Computed values

With PET-OMat-S+D3(BJ) (machine-learned potential), we obtain for trirutile MgBi2O6 (ε_[001] = +1%, uniaxial) (remark: without LO-TO splitting) a highest-frequency Γ mode without LO–TO splitting of 640 1/cm.
Calculations on ZrHfSn (P4/nmm) with GGA-PBEsol yield an electronic density of states near the Fermi level (within about 0.2 eV) of 0.705 states/eV per atom, a Drude plasma energy ħω_p averaged over directions of 3.693 eV, a basal-plane Drude plasma energy ħω_p of 4.259 eV, a c-axis Drude plasma frequency of 2.153 eV, a ρ0λ averaged over transport directions of 15.84 10⁻¹⁶ Ω m² and a ρ0λ within the basal plane of 12.23 10⁻¹⁶ Ω m².
With GGA-PBEsol, we obtain for BaPdO3 (C2/m) (remark: without LO-TO splitting) a highest-frequency Γ mode without LO–TO splitting of 589 1/cm.
With vdW-DF, we obtain for MgZrIrIn (F-43m) a volume per atom of 19 Å³/atom.
Calculations on rhombohedral Ti2GaAl3 (R-3m, rhombohedral) with GGA-PBEsol yield a volume per atom of 15 Å³/atom.
With RS-DDH, we obtain for Ba2CuO2F (R-3m) (+2% biaxial strain in the (0001) plane, other dimensions held) a calculated E_gap of 4.8 eV.
Calculations on tetragonal Mg2CdZnO4 (I-42m, tetragonal) with AM05 yield a calculated smallest direct gap of 1.459 eV.
With HSE06, we obtain for monoclinic Ti2TaV3C4 (C2, monoclinic) a calculated E_gap of 0.0 eV.
With r²SCAN, we obtain for TiRuNiAl (F-43m) a room-temperature resistivity of 20 micro-ohm cm.
Calculations on orthorhombic Zn4SeTe3 (Pmm2, orthorhombic) with Stillinger-Weber (force field) (remark: without LO-TO splitting) yield a highest-frequency Γ mode without LO–TO splitting of 308 1/cm.
With r²SCAN, we obtain for tetragonal MgSc2Cu (P4/mmm, tetragonal) a ρ0λ within the basal plane of 15.33 10⁻¹⁶ Ω m² and a ρ0 × λ (∥ c) of 13.97 10⁻¹⁶ Ω m².
Calculations on hexagonal Mo2P3 (P-6m2, hexagonal) with HSE12s (remark: without LO-TO splitting) yield a highest-frequency Γ mode without LO–TO splitting of 596 1/cm.
With r²SCAN, we obtain for monoclinic Ta2V2CN3 (Pm, monoclinic) an electronic density of states near the Fermi level (within about 0.2 eV) of 0.511 states/eV per atom.
Calculations on Ba2CaMgC4O12 (Pm) with r²SCAN yield a formation energy from the elements of -2.4 eV/atom.
With PET-OMAD-S (machine-learned potential), we obtain for orthorhombic Ti2VAl2 (Amm2, orthorhombic) a formation energy from the elements of -0.2 eV/atom.
With HSE06, we obtain for orthorhombic HgGePAs (I212121, orthorhombic) (lattice parameters set to CdGePAs values) a calculated E_gap of 0.2 eV.